ScCuGa2 (space group P4/mmm), W substituting for Sc, 1 in 8 by HSE06 (remark: doubtful: it includes the strain energy of another functional's geometry) -> substitution energy 1.70 eV
D022 NbPd3 (space group I4/mmm), indium substituting for niobium (In_{Nb}), 1/9 substitution by r²SCAN+SOC (remark: doubtful: it includes the strain energy of another functional's geometry) -> substitution energy -0.19 eV
trirutile Ta2VO6, aluminum substituting for vanadium (Al_{V}), 1/4 substitution by PBEsol (remark: not the ground state) -> substitution energy -1.39 eV
zinc aluminate spinel (space group Fd-3m), phosphorus substituting for oxygen (P_{O}), 1/16 substitution by r2SCAN -> substitution energy 8.93 eV
TiNi2ZnAl4 (space group I4/mmm), scandium substituting for titanium (Sc_{Ti}), 1/4 substitution by r²SCAN+SOC (remark: doubtful: it includes the strain energy of another functional's geometry) -> substitution energy 0.17 eV
MgBeSi2P4 (space group I-4), Sn substituting for Si (site 2 of 2), 1 in 10 by MACE-MPA-0 (machine-learned potential) -> substitution energy 0.37 eV
PbCd3SSe3 (space group Pmm2), antimony substituting for lead (Sb_{Pb}), 1/4 substitution by LDA (remark: doubtful: it includes the strain energy of another functional's geometry) -> substitution energy 1.14 eV
Nb3Te4 (space group P63/m), sodium substituting for niobium (Na_{Nb}), 1/18 substitution by r2SCAN -> substitution energy 0.29 eV
BaAuZnIn (space group R3m), mercury substituting for indium (Hg_{In}), 1/8 substitution by PET-OMat-S (machine-learned potential) -> substitution energy -0.01 eV
Co5Ag3 (space group P1), magnesium substituting for silver (Mg_{Ag}) (next to 6 Ag and 6 Co), 1/12 substitution by HSE06 (remark: doubtful: it includes the strain energy of another functional's geometry) -> substitution energy -0.69 eV
Sc5BiTe4 (space group C2/m), selenium substituting for tellurium (Se_{Te}) (site 1 of 2), 1/12 substitution by PBEsol -> substitution energy -1.12 eV
Ti6MnIn2 (space group P-62m), Hg substituting for In, 1 in 6 by PBEsol -> substitution energy 0.32 eV